Compound; Symmetry; System; Method; Remark; Result
gaseous IrCl3(NH2)⁺; -; singlet, cation of: amidotrichloroiridium; ωB97X-D3(BJ); -; "shortest distance from the central iridium atom to a ligand chlorine atom 2.154 angstrom; max. central atom-ligand distance d(Ir-Cl) 2.212 angstrom; Ir–N distance 1.798 angstrom; minimum Cl-Ir-Cl angle 97 deg; largest ∠Cl–Ir–Cl 123 deg; θ_min(Cl–Ir–N) 91 deg"
gaseous SiClBrI; -; name: bromochloroiodosilyl radical; ωB97M-V//ωB97X-D3(BJ); -; adiabatic ionization potential 7.47 eV
substitutional P on the Ti site 1.0 Å below the Si-terminated C49-TiSi2(021) surface; -; axes a < c < b, P relaxes off the site; BEEF-vdW on rescaled rev-vdW-DF2 geometries; "the same calculation in rev-vdW-DF2 missed its lab check on pure metals; the real surface would probably be partly covered by its own adatoms; metastable, as the impurity lies lower away from the site; reference state: metastable, as a structure with a displaced host atom lies over 1 eV lower"; seg. energy (ref. like site at depth 4.5 Å, negative favors this site) -1.88 eV
wurtzite Al0.67Sc0.33N containing 16.7 at.% lanthanum relative to total cations; -; (0001) layer biaxially strained by +3%, one Al24Sc16La8N48 quasirandom cell, no configurational averaging; r2SCAN+rVV10; this method missed its lab check; electromechanical coupling coefficient k_t² 20.2 %
Mo2N; I41/amd; randomly placed Mo vacancies, 6.2 per 100 lattice sites, or 9% of the Mo sites; r2SCAN on PBEsol geometries; "the perfect host distorts too; even the perfect host changes shape in PBEsol, so it may not keep this structure"; "approx. Mo share of PDOS(E_F) 94 %; approx. N share of PDOS(E_F) 6 %"
reactant complex for Al(CH3)3 + Si(OCH3)(OSiH3)3 → Al(OSi(OSiH3)3)(CH3)2 + C2H6 in the gas phase; -; "singlet; second reactant: a molecular model of a methoxy group; surface modeled: silica"; PW6B95-D3(BJ)//ωB97X-D3(BJ); not checked against measurements; relative enthalpy at 298 K (vs. separated reactants) -82.2 kJ/mol
MgO(100) at zero adsorbate coverage; -; "top Mg atom (originally bonded to 5 O) carrying 1 acnac (the surface has 1 H on its O atoms; acnac = 4-iminopent-2-en-2-olate), 1.41 nm² supercell"; r2SCAN+rVV10; -; "Bader partial charge on the magnesium atom 1.75 e; combined Bader charge of the ligands -0.90 e; Mg atom outward displacement 0.18 angstrom; shortest magnesium–surface bond length 2.04 angstrom; N_b(Mg–surface), remaining 5"
gas-phase reaction SbH2(NMe2) → SbH2 + NMe2; -; -; ωB97M(2)//PBE0-D3(BJ); not checked against measurements; bond dissociation energy at 298 K (as an enthalpy) 211.4 kJ/mol
amorphous Ta50N32O18 with one added Ir atom; -; starting positions at the largest voids, after relaxation, mean over sites; r2SCAN; "not checked against measurements; a learned potential made the glass; the glass settled further at some sites"; solution energy referenced to bulk Ir 0.65 eV
oxygen vacancy in a TiN(001)/m-HfO2(010)/TiN(001) electrode stack; -; N = 9.4×10¹³ cm⁻², 2.2 Å from the electrode's outermost plane at interface 2, site with 4 Hf and 1 Ti bonds; LAK; "one site in one model; not checked against measurements"; "formation energy with the electron reservoir at the electrode Fermi level and O2 molecules as the atomic reservoir 6.05 eV; energy of O uptake by the electrode from this site onto an interior N site, the N relocating towards or into the interface (negative when downhill) 6.32 eV; energy to transfer this site's O onto an already vacant N site of the electrode (negative if energetically favourable) 1.61 eV; segregation energy of this site's O to the nearer interface (negative = segregation favored) 0.54 eV"
amorphous SiO2 surface bearing 1.4 free OH groups per square nanometer; -; "etch step (*O)2SiF2 + HCl(g) → (*O)SiClF2 + *OH (HCl breaking the Si-O back bond; once the site has reacted with 1 HF), attack on the 1.60 Å bond of the Si with pre-reaction bonds to F (1.58, 1.58 Å) and O (1.59, 1.60 Å), in a cell of 1.45 nm²"; HSE06-D3(BJ)//r2SCAN+rVV10 with a ωB97M-V cluster correction; "not checked against measurements; one patch of a glass that a learned potential made; one site of one small amorphous model; the surface is metastable, as it has a lower form"; "energy of adsorption before reaction (negative = favourable) -0.34 eV; reaction energy from separated reactants to product 0.19 eV"
reaction dmap* + O* → CH3N(CH2)CH2CH(CH3)O* + OH* on Ni(111); -; dmap: 1-dimethylamino-2-propoxide; RPBE//rev-vdW-DF2; not checked against measurements; reaction energy relative to isolated adsorbed species, without coadsorbate interactions 0.46 eV
reaction Ru(acac)2(CO)2(g) → Ru(s) + 3 C2H2(g) + 6 CO(g) + 4 H2(g); -; acac: acetylacetonate; r2SCAN+rVV10//rev-vdW-DF2; this method missed its lab check, putting depositions too far uphill; "electronic energy of reaction 16.95 eV; free energy change of the reaction at 200 °C, 1 bar of each gas 6.94 eV; free energy change of the reaction at 300 °C, 1 bar of each gas 5.17 eV; free energy change of the reaction at 400 °C, 1 bar of each gas 3.40 eV"
monoclinic HfO2; P21/c; Se on O's site, on the O site with 3 Hf neighbours at a mean 2.08 Å, net spin 1 μB at charge +1 and 0 μB at charge 0; HSE06 + one-dimensional multiphonon theory; "it has rearranged away from the named sites; one charge is never the lowest (negative U); other routes probably dominate; such values missed their lab check badly, and real capture can be far faster"; "electron capture cross section by direct multiphonon emission at 300 K for the defect in charge state +1 1.9e-24 cm²; electron capture cross section by direct multiphonon emission at 450 K for the defect in charge state +1 1.7e-22 cm²; C_n (300 K, direct multiphonon capture, defect charge q = +1 before capture) 1.8e-17 cm³/s"
removal of OH from gaseous Sr(OH)2 to leave Sr(OH); -; -; B2GP-PLYP-D3(BJ)//ωB97X-D3(BJ); not checked against measurements; energy required to break the bond at T = 0 K 4.41 eV
monoclinic (P21/c) ZrO2 with Lu on 18.8% of the cation sites and compensating vacancies on 4.69% of the O sites; -; stress-free, one quasi-random Zr26Lu6O61 cell; r2SCAN+rVV10; "not checked against measurements; the polar phase is strongly distorted; the monoclinic phase is strongly distorted"; relative energy (polar Pca2_1 phase = 0) -15.5 meV per formula unit
amorphous Al2O3 surface with an OH density of 7.2 nm⁻²; -; "reaction O-H* + MoO2Cl2 → O-MoO2Cl* + HCl at a full inhibitor layer of pyrrole (bound by pyrrole + OH* → C4H4N* + H2O; 2.7 per nm²), less one molecule per cell,, supercell area 1.11 nm², p_gas = 10 Pa"; transition-state theory on rev-vdW-DF2//r2SCAN+rVV10; "not checked against measurements; no saddle was found; one patch of a glass that a learned potential made; the products lie above the transition state; the slab has a lower form; with estimated vibrations"; log10 of the reactive sticking coefficient at 400 °C -1.6
gaseous MoMe5; -; name: pentamethylmolybdenum; binary-encounter-Bethe (BEB) theory on Hartree-Fock orbitals with an ωB97M-V threshold; "not checked against measurements; Hartree-Fock's electronic state may differ from DFT's"; "electron-impact ionization rate constant (Maxwellian EEDF, T_e = 2 eV) 6.5e-16 m³/s; electron-impact ionization rate constant (Maxwellian EEDF, T_e = 3 eV) 4.6e-15 m³/s; electron-impact ionization rate constant (Maxwellian EEDF, T_e = 5 eV) 2.9e-14 m³/s; electron-impact ionization rate constant (Maxwellian EEDF, T_e = 10 eV) 1.5e-13 m³/s"
reaction Ni(tmeda)Cl2* + SiCl3* → Ni(tmeda)Cl* + SiCl4* on Ni/Si-terminated NiSi(111); -; tmeda: tetramethylethylenediamine; harmonic transition-state theory on RPBE//rev-vdW-DF2; "the path may rise further; only an estimate, as no saddle converged"; "common logarithm of the rate constant of the forward reaction in s⁻¹ per site, at 200 °C and unit coverages 2.7; common logarithm of the rate constant of the forward reaction in s⁻¹ per site, at 300 °C and unit coverages 4.2; common logarithm of the rate constant of the forward reaction in s⁻¹ per site, at 400 °C and unit coverages 5.3; log10 k_b (s⁻¹ per site, unit coverages) at 300 °C 0.7"
bare Si(100) in the p(2×2) buckled-dimer reconstruction; -; "surface Si atom (bonded to 3 Si, and to O of the adsorbate; 0.4 Å below the adsorbate-free surface's top heavy atom) beside intact adsorbed acetylacetone (enol), adsorbed at an areal density of 0.85/nm²"; PBEsol ΔSCF on r2SCAN+rVV10 geometries; at best metastable, as a reacted form is lower; "Si 2p3/2 XPS binding energy referred to the vacuum level of the surface before adsorption and calibrated to a single measured peak 104.97 eV; ΔBE(Si 2p3/2) vs. the substrate peak 0.63 eV"
amorphous Si3N4 film surface with NH2 and NH site densities of 4.3 and 4.3 nm⁻², respectively; -; "reaction RuCpEt(CO)2 → RuC9H10O2* (in which the surface's Si-N bond parts; RuCpEt(CO)2 = dicarbonyl(cyclopentadienyl)(ethyl)ruthenium) at a full inhibitor layer of acetylacetone (enol) (bound by Hacac + NH2* → C5H7O2* + NH3; 3.4 per nm²), less one molecule per cell,, supercell area 1.16 nm², p_gas = 10 Pa"; transition-state theory on rev-vdW-DF2//r2SCAN+rVV10; "not checked against measurements; its edge-sharing tetrahedra may be unusually reactive; one patch of a glass that a learned potential made; the slab has a lower form; with estimated vibrations"; decadic logarithm of the rate coefficient in s⁻¹ for reaction out of the adsorbed state at 250 °C -9.5
SiO2 on strained Si0.75Ge0.25(001) lattice-matched in plane to Si; -; "O vacancy (charge 0; 0.7 Å into the amorphous SiO2 from the interface; nearest its centre are Si at 1.3 Å, Si at 1.4 Å and O at 2.4 Å) in a stack"; PBEsol on HSE06 geometries; "atoms' shifts narrowly missed their lab check; one small model of the interface; the alloy is an ordered stand-in"; "defect-induced O 1s BE shift in the initial-state approximation (one atom, 3.4 Å from the defect center) 0.06 eV; defect-induced Si 2p BE shift in the initial-state approximation (one atom, 3.4 Å from the defect center) 0.11 eV; defect-induced O 1s BE shift in the initial-state approximation (one atom, 3.7 Å from the defect center) 0.05 eV; defect-induced O 1s BE shift in the initial-state approximation (one atom, 3.8 Å from the defect center) 0.02 eV; defect-induced Si 2p XPS binding energy shift in the initial-state approximation, averaged over 2 atoms located 3.9 Å from the center of the defect -0.01 eV; defect-induced Si 2p XPS binding energy shift in the initial-state approximation, averaged over 2 atoms located 4.0 Å from the center of the defect 0.03 eV"
CCHCHCCC* dissociation into CCHCHC* and C2* on the Al/Ir-terminated IrAl(110) surface; -; -; harmonic transition-state theory on r2SCAN+rVV10//rev-vdW-DF2; the same calculation in rev-vdW-DF2 missed its lab check on barriers; "log10(k_1/s⁻¹), forward step, T = 200 °C -5.1; log10(k_1/s⁻¹), forward step, T = 300 °C -1.9; log10(k_1/s⁻¹), forward step, T = 400 °C 0.3; log10 k_b (s⁻¹ per site, unit coverages) at 300 °C -1.4"
SiGe (space group F-43m) doped with Al to 1.5×10²¹ cm⁻³ (6.25% substitution of Ge); -; chemically ordered alloy, periodic neutral impurities, r2SCAN lattice of the undoped host, spin-orbit coupling neglected; LAK on r2SCAN geometries; not checked against measurements; "energy of the VBM above the Fermi level for the undoped host at the same hole concentration, assuming rigid bands 0.442 eV; density of states at the Fermi energy for a rigid-band model of the pristine host with equal hole density 5.6e+21 per eV per cm³"
gas-phase reaction CH3NCNCH3 → CH3NCN + CH3; -; -; PBE0-D3(BJ); -; "heat of reaction, ΔH, at 298 K 292.8 kJ/mol; reaction entropy ΔS at T = 298 K and p = 1 bar 157 J/(mol K)"
W; Pm-3n, #223; one hydrogen atom captured by a single vacancy, the lowest of the inequivalent W sites, H next to 4 W, including the vacancy's formation, H taken from H2 gas; r2SCAN; not checked against measurements; "solution energy E_sol excluding zero-point energy 3.39 eV; zero-point-corrected energy of solution ΔE_sol 3.41 eV"
amorphous In-Ga-Zn oxide (In:Ga:Zn = 1:1:4); -; "O atom (neighbours Zn at 1.95 Å (which has 4 O), Zn at 1.97 Å (3 O), Zn at 2.00 Å (4 O), In at 2.30 Å (5 O); 1.88 Å from the defect) at an O vacancy (charge +2; the missing O was bonded to 1 In and 3 Zn; nearest metals In at 2.0 Å, Zn at 2.4 Å, Zn at 2.4 Å, Zn at 2.5 Å and Zn at 3.1 Å)"; r2SCAN; "such values missed their lab check; a learned potential made the glass"; "¹⁷O quadrupole coupling constant (C_Q) -1.85 MHz; electric-field-gradient (EFG) asymmetry η 0.32"
amorphous In-Ga-Zn oxide (In:Ga:Zn = 2:1:3); -; "H atom (neighbours Ga at 1.82 Å (which has 4 O), In at 1.88 Å (5 O); nearest O at 2.37 and 2.42 Å; H at 1.58 Å) at an O vacancy holding two H (charge +2; as one H on metal and a hydroxyl; the missing O was bonded to 1 In and 3 Zn; nearest metals Zn at 1.7 Å, Zn at 2.2 Å, Zn at 2.2 Å, In at 2.5 Å and Zn at 3.0 Å)"; r2SCAN; "such values missed their lab check, which had only other elements; a learned potential made the glass"; "nuclear quadrupole coupling constant C_Q of ²H 0.065 MHz; electric-field-gradient (EFG) asymmetry η 0.28"
F migration (inward) at Mo3Si(110) (Si termination); -; 1.5 F atoms per nm², from the lowest-energy adsorption site to the lowest-energy subsurface site at depth ≤ 2.15 Å; BEEF-vdW + harmonic transition-state theory on rescaled rev-vdW-DF2 geometries and vibrations; "not checked against measurements; the saddle leads to a state with a displaced host atom"; "base-10 logarithm of the rate constant in s⁻¹ at 200 °C -46.1; base-10 logarithm of the rate constant in s⁻¹ at 300 °C -35.9; base-10 logarithm of the rate constant in s⁻¹ at 400 °C -28.7"
4H-SiC; P63mc; B on C's site, 4H polytype, quasi-cubic (k) C site, neutral, 1 unpaired electron, 1e20 defects/cm³; PBEsol (partly with r2SCAN force constants) + T-matrix and Boltzmann transport; "the same calculation in r2SCAN missed its lab check; leaves out scattering by the defect's spin or reorientation; rough, as its electronic state depends on the k-points; the force constants are rough; sensitive to a small gap between the defect's levels"; "⟨τ_ph-def⁻¹⟩ at 2 THz (mass difference only) 0.00015 ns⁻¹; ⟨τ_ph-def⁻¹⟩ at 3 THz (mass difference only) 0.00075 ns⁻¹; ⟨τ_ph-def⁻¹⟩ at 4 THz (mass difference only) 0.0024 ns⁻¹; ⟨τ_ph-def⁻¹⟩ at 6 THz (mass difference only) 0.014 ns⁻¹; ⟨τ_ph-def⁻¹⟩ at 8 THz (mass difference only) 0.061 ns⁻¹; ⟨τ_ph-def⁻¹⟩ at 12 THz (mass difference only) 0.073 ns⁻¹"
gaseous Si(CF3)3; -; name: tris(trifluoromethyl)silicon; r2SCAN-D4//ωB97X-D3(BJ); this method's mean absolute error is over its lab check's limit; EA_adiab 3.37 eV
SiGe (F-43m) at a substitutional P doping level of 8.7×10²⁰ cm⁻³ (Si-site dopant fraction x = 3.7%); -; chemically ordered alloy, periodic neutral impurities, r2SCAN lattice of the undoped host, spin-orbit coupling neglected; TASK on r2SCAN geometries; the same calculation in HSE06 missed its lab check; "optical mass for the same number of electrons added to the frozen bands of the undoped host 0.362 mₑ; unscreened plasmon energy of the undoped host at matched electron density in the rigid-band approximation (RBA) 1.82 eV"